Crystal; Space group; Case; Functional; Remark; Result
Mg4ZnSSe4; P1; -; r²SCAN-L; -; median photon energy of the optical transitions 6.399 eV
eta-Ti4Cu2O; -; Co_Cu defect, 1 in 8; PBEsol+DMFT; -; "largest local d moment surviving at long times in the paramagnet 0.437 μB; largest instantaneous d-shell moment m_inst 1.689 μB"
(11-20) MgCdZn2Te4 surface; R3m; 4.4 Å film; DFT (PBEsol); -; ionization potential 5.5 eV
chalcopyrite zinc germanium arsenide; I-42d; Ti_Ge defect, 1 in 10; HSE06 hybrid DFT; -; "a 5.702 Å; cell length c 11.25 Å; mean dopant–neighbour distance over the 4 closest atoms 2.464 Å; ΔV/V (per-atom volumes) 0.347 %"
BaCa2LaNi; P4/mmm; V_Ba^0 defect, 30-atom cell, from the pure elements; HSE06 hybrid DFT; doubtful: it includes the strain energy of another functional's geometry; E_form 1.0 eV
VMnGa; I4mm; -; mBEEF; -; electronic density of states near the Fermi level (within about 0.4 eV) 0.757 states/eV per atom
Fe4GaAl5; P4/mmm; In_Ga defect, 1 in 4; DFT (PBEsol); -; energy of substitution 0.6 eV
Nb2PtAl3; P63/mmc; -; r2SCAN meta-GGA; -; electronic density of states near the Fermi level (within about 0.4 eV) 0.391 states/eV per atom
HfZr2TiS6O2; C2; -; HSE06 hybrid DFT; -; theoretical electronic band gap 1.6 eV
ZrPdIn2; P4/mmm; (110) surface, 9.1 Å film; DFT (PBEsol); -; electronic density of states near the Fermi level (within about 0.2 eV) 0.629 states/eV per atom
MnGa2O4; C2/m; -; N12; not the ground state; net magnetic moment μ 0.7 Bohr magnetons per atom
Mg2CuNiGe2; -; film, in (010) orientation,, about 12 Å thick ({001} on the underlying tetragonal axes); DFT (PBEsol); -; "a 5.552 Å; lattice parameter b 5.556 Å; average nearest-neighbor distance 2.523 Å; thickness between the outermost atoms 9.882 Å"
Sc2Zn3In3; Pmmm; Nb_Sc defect, 1 in 8; HSE06 hybrid DFT; -; electronic density of states near the Fermi level (within about 0.4 eV) 0.337 states/eV per atom
Fe2Pt5Ni3; P4/mmm; Ir_Pt defect (site 2 of 3), 20% Ir; r²SCAN+rVV10; -; "electronic density of states near the Fermi level (within about 0.4 eV) 0.895 states/eV per atom; spin polarization near E_F -43.20 %; net spin magnetization integrated over the cell 11.41 μB; highest spin moment of any atom 3.291 μB"
(001) pyrite-type GeN2 surface; -; 11.7 Å film; HSE06 hybrid DFT; -; theoretical electronic band gap 2.4 eV
Hf3ZrS2Se6; -; V_Se^0 defect (site 6 of 6) in a sheet, 36-atom cell; DFT-LDA; -; "theoretical width of the largest electronic gap close to E_F 0.958 eV; theoretical E_gap (HOMO-LUMO) 0.000 eV"
Ba2MgZn3Ga4; P-4m2; neutral Ga vacancy (site 1 of 3), 30-atom cell; HSE06 hybrid DFT; -; electronic density of states near the Fermi level (within about 0.4 eV) 0.431 states/eV per atom
InAl2NP2; I-4m2; (100) surface, 3.7 Å film; r²SCAN+SOC; -; theoretical minimum vertical band gap 1.278 eV
(010) orthorhombic copper germanium selenide surface; -; 5.8 Å film; r2SCAN meta-GGA; -; surface energy 0.3 J m⁻²
Mg2Ag5Cu; Pbam; Mg_i^0 defect, 32-atom cell; r2SCAN meta-GGA; doubtful: a label or description may not fit the structure that was computed; maximum change in position of a host atom 2.108 Å
Ti3VC2Sb2; P3m1; -; PET-OMAD-S (machine-learned potential); -; "G_Hill 80.65 GPa; Young's modulus (Voigt–Reuss–Hill average) 205.2 GPa; C11 241.3 GPa; C12 107.2 GPa; C13 98.40 GPa; C33 260.0 GPa"
(001) NiCu surface; I41/amd; 5.2 Å film; r²SCAN+SOC; doubtful: it includes the strain energy of another functional's geometry; surface energy 2.1 J m⁻²
Li2UMo2O10; P-1; V_O^0 defect (site 4 of 5), 30-atom cell; r2SCAN meta-GGA; -; maximum change in position of a host atom 0.299 Å
Sr8S2Te5Se; Immm; -; MACE-MPA-0+D3(BJ) (machine-learned potential); -; formation energy per atom -1.9 eV/atom